Q: What does DFT (PBE) give for a neutral Sc vacancy in ScGaN2 in R-3m (28-atom cell) (remark: doubtful)?
A: The net spin moment of the cell is 0.249 μB and the largest spin moment on one atom is 0.027 μB.

Task: estimate the DFT (PBEsol) result for Ba$_2$GeSe$_2$S$_2$ in P2$_1$/m.
Answer: volume 28.1 Å³ per atom